DFT results

With PET-OMat-S (machine-learned potential), we obtain for rutile MgF2 (P42/mnm) a mean lattice thermal conductivity at 300 K of 17.82 W/(m K), a lattice thermal conductivity across the c axis at 300 K of 14.77 W/(m K), a lattice thermal conductivity along the c axis at 300 K of 23.91 W/(m K) and a mean lattice thermal conductivity at 300 K with a single isotope of each element of 18.07 W/(m K). Experimentally, it has a thermal conductivity of 14.6 W/(m K) (polycrystal, Irtran 1), a thermal conductivity of 21 W/(m K) (single crystal, in the basal plane) and a thermal conductivity of 0.21 W/(cm K) (single crystal, along c, at 273 or 293 K).

With SevenNet-0 (machine-learned potential), we obtain for ZrRuPtSi2 (I-4m2) a shear modulus (Hill average) of 17.49 GPa, a Young's modulus (Hill average) of 50.86 GPa, an elastic constant C11 of 217.0 GPa, an elastic constant C12 of 140.6 GPa, an elastic constant C13 of 174.9 GPa and an elastic constant C33 of 299.8 GPa.